DFT results

| crystal | space group | system | theory | remark | result |
|---|---|---|---|---|---|
| NiAs-type NbS | - | +3% [1-100] uniaxial strain | HSE12 | - | density of states within about 0.2 eV of the Fermi level 0.480 states/eV per atom; mean Fermi velocity 7.357 10⁵ m/s; energy relative to the unstrained cell 8.219 meV/atom; uniaxial stress, positive in tension 6.072 GPa |
| CoAgInSb | Pmn2_1, no. 31 | - | DFT-LDA | - | density of states within about 0.2 eV of the Fermi level 0.464 states/eV per atom |
| Ca5Au4Ga | P4/mmm, no. 123 | lattice parameters set to Ca5Au4Mg values | DFT (PBEsol) | doubtful | density of states within about 0.2 eV of the Fermi level 0.708 states/eV per atom |
| Mo4Ag | I4/m | - | r2SCAN+SOC | - | density of states within about 0.2 eV of the Fermi level 0.898 states/eV per atom |
| face-centered cubic Ru | - | - | DFT (PBEsol) | - | density of states within about 0.2 eV of the Fermi level 1.049 states/eV per atom; mean Fermi velocity 6.931 10⁵ m/s |
| IrCu3 | C2/m | -1% biaxial strain in the (001) plane | N12 | - | density of states within about 0.2 eV of the Fermi level 0.682 states/eV per atom; mean Fermi velocity 3.767 10⁵ m/s |
| Zr7AlN2 | Fm-3m, no. 225 | - | DFT (PBEsol) | - | density of states within about 0.2 eV of the Fermi level 0.864 states/eV per atom; shear modulus (Hill average) 65.84 GPa; Young's modulus (Hill average) 172.1 GPa; elastic constant C11 242.3 GPa; elastic constant C12 101.7 GPa; elastic constant C44 63.00 GPa |
| PdPtNi2Ge2 | P4mm, no. 99 | - | DFT (PBEsol) | - | density of states within about 0.2 eV of the Fermi level 0.193 states/eV per atom |
| Sr2MnReO6 | Fm-3m, no. 225 | at 16 GPa | AM05 | doubtful | density of states within about 0.2 eV of the Fermi level 0.303 states/eV per atom; spin polarisation near the Fermi level -4.76 %; largest spin moment on one atom 2.087 μB |
| Cr6IrRh | Pm-3, no. 200 | +2% (001) biaxial strain | AM05 | - | density of states within about 0.2 eV of the Fermi level 1.600 states/eV per atom |
| Ca3ZnO | Pm-3m, no. 221 | -1% (110) biaxial strain | r2SCAN meta-GGA | - | density of states within about 0.2 eV of the Fermi level 0.563 states/eV per atom; energy relative to the unstrained cell 1.535 meV/atom; mean in-plane stress, positive in tension -1.139 GPa |
| Al4Co5 | I4/mmm, no. 139 | - | r2SCAN meta-GGA | - | density of states within about 0.2 eV of the Fermi level 0.463 states/eV per atom; spin polarisation near the Fermi level -40.38 %; largest spin moment on one atom 1.668 μB |
| MnPdN2 | I-42d | - | DFT (PBEsol) | - | density of states within about 0.2 eV of the Fermi level 0.748 states/eV per atom |
| Sn2Si2CGe3 | Cmm2, no. 35 | +1.5% shear, axes [001] and [010] | HSE06 hybrid DFT | - | density of states within about 0.2 eV of the Fermi level 0.057 states/eV per atom |
| LaSb | P4/mmm, no. 123 | - | r2SCAN meta-GGA | - | density of states within about 0.2 eV of the Fermi level 0.504 states/eV per atom; mean Fermi velocity 3.676 10⁵ m/s |
| Mg4Au3In | R-3m, no. 166 | - | HSE06 hybrid DFT | - | density of states within about 0.2 eV of the Fermi level 0.231 states/eV per atom |
| Mo3Se4 | R-3m, no. 166 | lattice parameters set to Bi3Se4 values | r2SCAN+rVV10 | - | density of states within about 0.2 eV of the Fermi level 0.758 states/eV per atom; elastic constant C11 163.3 GPa; elastic constant C12 43.20 GPa; elastic constant C13 0.46 GPa; elastic constant C33 -1.92 GPa; elastic constant C44 -1.00 GPa |
| Sc4AsSe4 | C2/m | - | DFT (PBEsol) | - | density of states within about 0.2 eV of the Fermi level 0.259 states/eV per atom; shear modulus (Hill average) 45.15 GPa; Young's modulus (Hill average) 109.8 GPa; Poisson's ratio (Hill average) 0.216; longitudinal speed of sound in a polycrystal 5.050 km/s; transverse speed of sound in a polycrystal 3.038 km/s |
| TaMnNi6 | P4/mmm, no. 123 | - | DFT (PBEsol) | - | density of states within about 0.2 eV of the Fermi level 0.387 states/eV per atom; spin polarisation near the Fermi level 34.55 %; largest spin moment on one atom 3.411 μB; magnetocrystalline anisotropy (positive for an easy axis) 0.004 meV/atom; magnetocrystalline anisotropy per volume (positive for an easy axis) 0.049 MJ/m³; orbital moment of the most magnetic element 0.022 μB |
| ε-Fe | - | +3.6% shear, axes [11-20] and [1-100] | MN12-SX | doubtful: the differences between the cells may be largely numerical noise or rounding | density of states within about 0.2 eV of the Fermi level 0.734 states/eV per atom; mean Fermi velocity 6.169 10⁵ m/s |
| Nb4Au3 | P6/mmm, no. 191 | - | r2SCAN+rVV10 | - | density of states within about 0.2 eV of the Fermi level 0.895 states/eV per atom |
| Pt2Ni3B2 | C2/m, no. 12 | - | TASK | - | density of states within about 0.2 eV of the Fermi level 0.418 states/eV per atom |
| BaNiBiO6 | P312 | on the lattice of BaPtBiO6 | DFT (PBEsol) | doubtful: the average over energy may be far from the value at the Fermi level itself, and can even change the other way | density of states within about 0.2 eV of the Fermi level 0.942 states/eV per atom |
| Pt3Se | Cmcm, no. 63 | - | vdW-DF2 | - | density of states within about 0.2 eV of the Fermi level 0.713 states/eV per atom |
| YAu2Zn5 | Immm, no. 71 | -1.5% (001) biaxial strain | DFT (PBEsol) | - | density of states within about 0.2 eV of the Fermi level 0.347 states/eV per atom; energy relative to the unstrained cell 3.141 meV/atom; mean in-plane stress, positive in tension -1.731 GPa |
| cubic perovskite BaFeO3 | - | -1.2% [111] uniaxial strain | SCAN | - | density of states within about 0.2 eV of the Fermi level 0.137 states/eV per atom; spin polarisation near the Fermi level 58.84 %; largest spin moment on one atom 3.440 μB |
| Fe6PtPdNi2 | P4mm, no. 99 | -4.5% (001) biaxial strain | HSE06 hybrid DFT | - | density of states within about 0.2 eV of the Fermi level 0.390 states/eV per atom; spin polarisation near the Fermi level -44.76 %; largest spin moment on one atom 3.255 μB |
| Au4AgGa | Cmmm | - | r2SCAN+rVV10 | - | density of states within about 0.2 eV of the Fermi level 0.260 states/eV per atom |
| NiAu3In | I4mm, no. 107 | -1% (100) biaxial strain | DFT (PBEsol) | - | density of states within about 0.2 eV of the Fermi level 0.522 states/eV per atom; energy relative to the unstrained cell -0.185 meV/atom; mean in-plane stress, positive in tension 0.096 GPa |
| Ta2ReS3Se3 | Cm | - | rVV10 | - | density of states within about 0.2 eV of the Fermi level 0.393 states/eV per atom |
| PtPd2Zn6 | C2/m, no. 12 | -2.25% (001) biaxial strain | r2SCAN meta-GGA | - | density of states within about 0.2 eV of the Fermi level 0.249 states/eV per atom; energy relative to the unstrained cell 4.140 meV/atom; mean in-plane stress, positive in tension -2.239 GPa |
| A15 V3Si | - | +0.75% [111] uniaxial strain | r2SCAN meta-GGA | - | density of states within about 0.2 eV of the Fermi level 1.430 states/eV per atom; energy relative to the unstrained cell 0.280 meV/atom; uniaxial stress, positive in tension 1.214 GPa |